Q: What does r²SCAN+rVV10 give for vanadium(IV) telluride [Pa3̄, #205]?
A: The ρ is 6.57 g/cm³, the signed distance to the hull of all other phases (positive above) is -67 meV per atom and the cohesive energy Ec is 3.83 eV atom⁻¹.

Task: estimate the r2SCAN meta-GGA result for MgZnScAlS₅ [P3m1, #156].
Answer: cell volume per atom 20.4 A^3/atom

Task: estimate the r2SCAN meta-GGA result for Ti₁₁CrGa₆ [P3̄1m, #162].
Answer: ΔEf -0.42 eV atom⁻¹

Q: What does r²SCAN+U+rVV10 give for CoHfSnO₆ [P321, #150]?
A: The net magnetic moment μ is 0.00 μB per atom.

Task: estimate the rev-vdW-DF2 result for MoS2 [P42/nmc].
Answer: net magnetic moment μ 0.00 μB per atom

Task: estimate the r²SCAN+rVV10 result for Bi₃NbO₅ [I4mm, #107].
Answer: net magnetic moment μ 0.00 μB per atom

Task: estimate the r²SCAN+DMFT at 600 K with a fixed double counting, paramagnetic result for NiMoN₂ [P6₃/mmc, #194] (double counting: fixed, bands: r2scan, kelvin: 600).
Answer: band gap of the paramagnetic state from DMFT 0.0 eV

Task: estimate the r²SCAN+rVV10 result for the (021) Sr₂CdAs₂ surface [Cmc2₁, #36] (remark: may be polar).
Answer: E_surf 0.90 J m⁻²